W2S3Se in Cm by SevenNet-0+D3(BJ) (machine-learned potential) => volume 17.9 Å³/atom